DFT results

monoclinic CoPtSn (C2/m), using the PtCoGa cell parameters / GGA-PBEsol / net magnetic moment: 0.14 μB per atom
rhombohedral Ag5NiSn2 (R3m) / GGA-PBEsol / lattice constant a: 4.604 Å / lattice constant c: 22.53 Å / density: 10.06 g/cm³ / mean distance to the nearest neighbour: 2.741 Å